First-principles data

Compound; Space group; Method; Atomic volume [Å³ per atom]
ZrPdAg; P4/nmm; DFT (PBEsol); 17.7